First-principles data

Within MACE-MPA-0 (machine-learned potential), Co2MoTa [Cmmm] is found to have an incompressibility of 232 GPa.
Within LDA, CuIrMg4 [I422] is found to have a volume of 17.2 Å³/atom.